Calculated properties

r²SCAN+rVV10 shifted to the HSE06 gap run on C5H9N2NaO6 in P-1 finished: Abbe's number = 7.2
HSE run on KLiCuF6 in C2/m, monoclinic finished: largest magnitude of the magnetisation integrated over one Cu-centred atomic sphere = 0.72 Bohr magnetons